Computed values

According to r²SCAN+rVV10//rev-vdW-DF2, the reaction HCOOH* → COOH* + H* on Ir(111) precovered with 1.9 (Cp) per nm² (1.61 nm² cell) (remark: the same calculation in rev-vdW-DF2 missed its lab check on clean surfaces' barriers; the layer has a lower arrangement that the search missed; any barrier to entering the layer is left out) has a transition-state level on the energy profile, with the gas-phase reactant as zero of -0.32 eV.

According to LC-ωPBE-D3(BJ)/SMD//B3LYP-D4 with no outer waters, the aqueous conversion of [Ca(SO4)(OH)(H2O)5]⁻ (distorted pentagonal bipyramidal, singlet, ligand bound by 1 sulfuryl O) to [Ca(SO4)(OH)(H2O)4]⁻ (pentagonal bipyramidal, singlet, ligand bound by 2 sulfuryl O) (balanced by liquid water; ligand, in any protonation state: sulfate) (remark: not checked against measurements) has a change in standard Gibbs free energy at 25 °C of -4.5 kJ mol⁻¹.

According to r²SCAN with HSE06 band edges, Ru_Mg in ordered Mg0.25Zn0.75Se in P-43m (chemically ordered alloy, elemental reservoirs (Δμi = 0 for all species)) (remark: not checked against measurements) has a formation energy (EF = Eg/2) of 4.47 eV and a preferred defect charge q with the electron chemical potential at mid-gap of 0.00 e.

At the ωB97M-V/C-PCM//B3LYP-D4 level, the aqueous cleavage of the Ge-Si bond of GeH2(SiH3)-SiH3 (a cluster model of SiGe) by HF (6 further explicit waters, etchant at 1 mol/L, direct path with no adduct) (remark: this method missed its lab check; the change with temperature is unreliable; ωB97M-V's barriers for Ge and SiGe are far above those from measured etch rates) shows a per-bond log10 TST rate (rate in s⁻¹) for 1 M etchant at T = 80 °C of -14.9.

According to PBE0-D3(BJ)/SMD//B3LYP-D4, the aqueous oxidation of the Si-Si bond of SiH(OSiH3)(SiH3)-SiH3 (a cluster model of silicon's native oxide) by ClO⁻ (alternative path (not the lowest found) via multi-step oxidation, 3 extra explicit waters, 1 M etchant) (remark: this method missed its lab check; only the oxidant's O transfer was searched, and its Cl transfer may be much faster) has a Gibbs energy of activation at 25 °C taken as the largest increase from the reactants or any preceding minimum of 45.5 kJ mol⁻¹.

At the DFT-HSE06 level, La_Hf–H_i in ferroelectric orthorhombic HfO2 (charge +1, spin 1/2, about C1 symmetry, nucleus: Hf with 7 O at 2.02 to 2.24 Å, 2.11 Å from the atom with the most spin) (remark: a lower, rearranged state exists; the electron may be partly the host's own) shows a ∫(ρ↑ − ρ↓) dV over the atom's Voronoi cell of -0.012 electrons, a s-orbital spin population in the atom's PAW sphere of -0.001 electrons and an integrated d spin density inside the atomic PAW sphere of -0.011 electrons.

According to DFT (LDA), oxygen-deficient m-Hf0.5Zr0.5O2, S.G. P21/c, 1.56% of the oxygen sublattice vacant without charge compensation (in-plane cell vectors of the polar phase's (111) plane scaled by +2% biaxial strain, own orientation of lowest energy, one special quasi-random Hf16Zr16O63 cell) (remark: not checked against measurements) has a computed band-gap energy (counting any defect levels) of 1.43 eV.

According to DFT-r2SCAN, a Ge dangling bond (backed by three Si) with N in place of the Ge near the interface of SiO2 on relaxed Si0.75Ge0.25(001) (distance from interface 2 into the Si0.75Ge0.25: 0.6 Å) (remark: one site in one model; one charge is only metastable; the same calculation in HSE06 missed its lab check) has a Fermi level position above the Si0.75Ge0.25 VBM where the stable charge state changes between 0 and -1 of 1.21 eV, a Fermi level position above the Si0.75Ge0.25 VBM where the stable charge state changes between 0 and -2 of 1.07 eV and a Fermi level position above the Si0.75Ge0.25 VBM where the stable charge state changes between -1 and -2 of 0.93 eV.